Calculated properties

As on Ga's site in wurtzite GaN (P63mc) (charge +1, spin 1/2, about C3v symmetry, nucleus: Ga with 4 N at 1.93 to 2.01 Å, 3.86 Å from the atom with the most spin, mean of 6 alike) was studied in PBEsol on HSE06 geometries (remark: this charge is never the stable one; the isotropic part lacks core polarization), where its gallium-69 contact hyperfine constant equals -4.13 MHz and its ⁶⁹Ga anisotropic hyperfine parameter b (A∥ = a + 2b) equals 0.37 MHz.